## magnesium molybdenum selenide (Mg2MoSe3) in P1
r2SCAN+rVV10 results
energy of formation: -0.89 eV per atom

## SrSn2As2 in R-3m
r2SCAN+rVV10 results
energy of formation: -0.66 eV per atom